Calculated properties

Q: What does r²SCAN give for Ar on Al's site near Al on Cu's site in CuAl2 (No. 140)?
A: The distance of the Ar defect from the nearest ideal Al lattice position is 0.46 Å.